Compound  Space group  System  Theory  Computed electronic band gap [eV]
Li7NbO6  R3  -  HSE06@PBE  5.82
WTi  Pm-3m, #221  +2.4% uniaxial strain parallel to [111]  RPBE  0.00